## Cr2CN in Ama2, No. 40
PET-OMat-S (machine-learned potential) results
E_form: -0.29 eV/atom